First-principles data

monoclinic hafnium oxide (P21/c), C–Ti complex (C(O)–Ti(Hf)), -2 charge state, on the oxygen site with 4 hafnium neighbors between 2.14 and 2.25 Å
functional: r2SCAN
remark: such values missed their lab check, which had only other elements; the frozen core may make Hf's shifts 10 to 20% too large
Hf 4f EB(defective) − EB(pristine) in the initial-state picture for an atom 2.6 Å from the defect centre: -0.92 eV
Hf 4f EB(defective) − EB(pristine) in the initial-state picture for an atom 2.7 Å from the defect centre: -0.91 eV
Hf 4f EB(defective) − EB(pristine) in the initial-state picture for an atom 3.0 Å from the defect centre: -0.73 eV